Computed values

Crystal, System, Functional, Remark, Result
regular Si-N bond near the interface of Si3N4 on the polar faces of GaN, "1.1 Å into the amorphous Si3N4 from interface 2, the N face, (000-1), of GaN against Si3N4, total charge 0, reaction: Si-N + H2O → Si-OH + H-N", HISS, one path at one site in one model; the bonds that change differ from those named; an end point may not be fully relaxed; may include a change elsewhere in the stack; not checked against measurements, "initial-state energy on the reaction path, measured from the bare neutral site and isolated H2O -0.07 eV"
a regular Si-Si bond near the interface of SiO2 on Si(001) (model 3), "1.6 Å into the Si from interface 1, total charge 0, reaction: Si-Si + H2O → Si-OH + H-Si", HSE, one path at one site in one model; may include a change elsewhere in the stack; not checked against measurements, "initial-state energy on the reaction path, measured from the bare neutral site and isolated H2O 0.24 eV; TS energy referenced to the separated reactants, neutral site and gas-phase H2O 3.20 eV; EFS − E(site⁰) − E(H2O, gas) -0.05 eV"